Calculated properties

ordered Hg0.5Zn0.5Se (P3m1) was studied in PBEsol, where its bulk elastic modulus equals 56 GPa.
Within PBEsol, HfPtSi (F-43m) is found to have a bulk elastic modulus of 177 GPa.